Ga₆GdNa [#123], (110) biaxial strain, ε∥ = -4.5%, ε⊥ = 0 by CHGNet 0.3.0 (machine-learned potential) => energy relative to the unstrained structure 24.86 meV atom⁻¹, half-trace of the in-plane stress tensor (compression negative) -5.580 GPa
Al2AsSb [R3m], +0.8% biaxial strain in the (10-10) plane by LDA => energy relative to the unstrained structure 1.298 meV atom⁻¹, half-trace of the in-plane stress tensor (compression negative) 1.019 GPa